DFT results

Formula; Theory; Remark; Result
Yb in contact with InGaAs2 (001); r2SCAN with HSE06 band edges; "this method failed a lab check: a barrier's change between two contacts on one III–V crystal; this method failed a lab check: a barrier's change between two nitrides or other such compounds on Si or Ge"; "electron injection barrier -0.600 eV; hole injection barrier 1.12 eV"
hexagonal Hf5Ge3 (10-10)/tetragonal SrTiN2 (001) Schottky contact; r2SCAN+rVV10 with HSE06 band edges; this method failed a lab check: a barrier's change between two metals on one substrate; "electron injection barrier -0.107 eV; hole injection barrier 2.02 eV"
cubic Au (100)/rhombohedral Ba2PCl (10-14) Schottky contact; r2SCAN+rVV10 with HSE06 band edges; this method failed a lab check: a barrier's change between two metals on one substrate; "electron injection barrier 0.577 eV; hole injection barrier 1.24 eV"
cubic RuAl (100)/tetragonal ZnSiAs2 (100) Schottky contact; r2SCAN+rVV10 with HSE06 band edges; this method failed a lab check: a barrier's change between two metals on one substrate; "electron injection barrier 0.983 eV; hole injection barrier 0.711 eV"
cubic Ag (110)/monoclinic As2Se3 (010) Schottky contact; r2SCAN+rVV10 with HSE06 band edges; this method failed a lab check: a barrier's change between two metals on one substrate; "electron injection barrier 0.862 eV; hole injection barrier 1.10 eV"
cubic TiN (100)/orthorhombic Sr3Sn2O7 (100) Schottky contact; r2SCAN+rVV10 with HSE06 band edges; this method failed a lab check: a barrier's change between two metals on one substrate; "electron injection barrier -0.278 eV; hole injection barrier 4.41 eV"
Fm-3m Ag(111) on I4/mmm Tb2O2Te(101), fit 4; r2SCAN+rVV10 with HSE06 band edges; "this method failed a lab check: a barrier's change between two metals on one substrate; 4f levels left out"; "electron injection barrier 1.05 eV; hole injection barrier 0.716 eV"
tetragonal TiAl (110)/rhombohedral Ba2NF (10-14) Schottky contact; r2SCAN+rVV10 with HSE06 band edges; this method failed a lab check: a barrier's change between two metals on one substrate; "electron injection barrier 0.0241 eV; hole injection barrier 1.81 eV"
cubic Co (100)/trigonal SrMg2Bi2 (0001) Schottky contact, coincidence cell 3; r2SCAN+rVV10 with HSE06 band edges; this method failed a lab check: a barrier's change between two metals on one substrate; electron injection barrier 0.274 eV
Pm-3m NiAl(111) on P-3m1 CaZn2P2(0001); r2SCAN+rVV10 with HSE06 band edges; this method failed a lab check: a barrier's change between two metals on one substrate; "electron injection barrier 1.26 eV; hole injection barrier 0.240 eV"
rhombohedral Sb (0001)/rhombohedral In6WO12 (11-20) Schottky contact; r2SCAN+rVV10 with HSE06 band edges; this method failed a lab check: a barrier's change between two metals on one substrate; "electron injection barrier 1.33 eV; hole injection barrier 2.39 eV"
cubic ThN (100)/cubic SrTiO3 (100) Schottky contact; r2SCAN+rVV10 with HSE06 band edges; this method failed a lab check: a barrier's change between two metals on one substrate; "electron injection barrier 0.232 eV; hole injection barrier 3.10 eV"